First-principles data

InGaSeTe (R3m)
functional: PBE+D3(BJ)
remark: doubtful: the gap is so narrow that the bands may be inverted
electron band mass: 0.06 m₀

HfZrN2Br2, freestanding sheet, uniaxially strained in-plane by +3%, normal to a shortest lattice vector
functional: PBE
electron band mass: 0.60 m₀

GeSi3 (P3m1, trigonal)
functional: PBEsol
remark: doubtful: the gap is so narrow that the bands may be inverted
electron band mass: 0.27 m₀

TiSi7C8 (P3m1)
functional: LDA
electron band mass: 1.19 m₀

Cs2AlGaS4 (C2), -2.4% biaxial strain in the (001) plane
functional: PBEsol
electron band mass: 0.37 m₀

SnC7 (P-43m, cubic)
functional: GFN1-xTB (tight binding)
electron band mass: 0.43 m₀

H2ZrTeO6 (R-3)
functional: GLLB-SC
electron band mass: 1.19 m₀

CuAu-I GaAlAs2
functional: LDA
remark: doubtful
electron band mass: 0.14 m₀

LuScTa2O8 (Cm, monoclinic), under uniaxial strain of -3% in the [100] direction, other dimensions fixed
functional: PW91
electron band mass: 0.92 m₀

GeSiO4 (Imm2, orthorhombic)
functional: PBEsol
electron band mass: 0.62 m₀

3C-gallium monophosphide
functional: RPBE+D3
remark: doubtful
electron band mass: 0.11 m₀
measured: electron mass = 0.254 m_e

LaLuAl2O6 (Imm2), -0.5% biaxial strain in the (100) plane
functional: PBE
electron band mass: 0.77 m₀

Al4TeSeS2 (P3m1, trigonal)
functional: PBE+D3(BJ)
electron band mass: 0.47 m₀

H2TaNbO6 (R3, rhombohedral)
functional: PBE
remark: doubtful
electron band mass: 0.72 m₀

Li2PbWO6 (P4/m, tetragonal), in the Li2GeWO6 lattice
functional: r2SCAN
electron band mass: 0.31 m₀

TiSiO4 (titanium orthosilicate) (P2, monoclinic), (001) biaxial strain, ε∥ = -1.5%, ε⊥ = 0
functional: PBEsol
remark: doubtful
electron band mass: 5.31 m₀

SnBiSbTe4, freestanding sheet
functional: PBEsol
electron band mass: 0.10 m₀

HfZrTi2O8 (C222, orthorhombic), -1.5% strain applied along the [010] axis
functional: PBE
remark: doubtful
electron band mass: 0.78 m₀

CuCrO2 (copper(I) chromite) (R-3m, rhombohedral)
functional: PBE
remark: not the ground state
electron band mass: 0.74 m₀

Zn2SiGeN4 (Pc, monoclinic), +2% biaxial strain parallel to (001)
functional: mBJ
electron band mass: 0.30 m₀

WMoS3Se (Cm, monoclinic), -3% biaxial strain parallel to (100)
functional: PBE+D3(BJ)
remark: doubtful
electron band mass: 0.46 m₀

CdSn3O4 (Cm, monoclinic)
functional: PW91
electron band mass: 0.44 m₀

beta-trisilicon tetranitride
functional: r2SCAN
electron band mass: 0.49 m₀
measured: Si3N4 (amorphous): electron mass = 0.5 m_e (film, approximate value)

WMoS4 (R3m, rhombohedral), +0.75% biaxial strain parallel to (0001)
functional: PBE+D3(BJ)
electron band mass: 0.67 m₀

WMoSe4 (Pmma, orthorhombic)
functional: GFN1-xTB (tight binding)
remark: doubtful: it relaxed to a cell whose proportions differ from the given one's by over 8%
electron band mass: 0.76 m₀

NaLaTi2O6 (sodium lanthanum titanate) (P4/mmm, tetragonal)
functional: PBEsol+U
remark: doubtful
electron band mass: 0.70 m₀

CaMgCd2Cl8 (P2/m), +2.25% shear strain between [010] and [100]
functional: PBEsol+D3(BJ)
electron band mass: 0.45 m₀

CsLuZr2O6 (Amm2), at 1.5 GPa
functional: PBEsol
electron band mass: 1.11 m₀

Sr2HfTiO6 (Amm2, orthorhombic), under uniaxial strain of +2.4% in the [100] direction, other dimensions fixed
functional: r2SCAN
electron band mass: 2.40 m₀

Pb2ScTaS6 (C2/m, monoclinic), +1% strain applied along the [100] axis
functional: TPSS
remark: doubtful
electron band mass: 0.45 m₀

orthorhombic barium lead oxide, -0.5% strain applied along the [100] axis
functional: r2SCAN
remark: doubtful: the gap is so narrow that the bands may be inverted
electron band mass: 0.53 m₀

caesium silver bismuth bromide double perovskite, -2.25% strain applied along the [111] axis
functional: GLLB-SC
remark: doubtful
electron band mass: 0.30 m₀